Simulation summary

Crystal	Space group	Method	Mean distance from W to its 9 nearest neighbours [Å]
Fe2 Mo5 S8 W1	P1	DFT (r2SCAN)	2.553